Computed values

BaAgAuS2 in C2/m, Cd-on-Au substitution, 1-in-6 replacement by PBEsol → substitution energy E_sub 0.50 eV
Sr2CaPt7Al2 in C2/m by PBEsol → electronic density of states near the Fermi level (within about 0.4 eV) 0.408 states/eV per atom
BaGaSbF in P4/nmm by PBEsol → volume per atom 23.9 Å^3/atom
(11-20) Sc2InS surface in R-3m, 7.1 Å slab by PBEsol → electronic density of states near the Fermi level (within about 0.2 eV) 0.730 states/eV per atom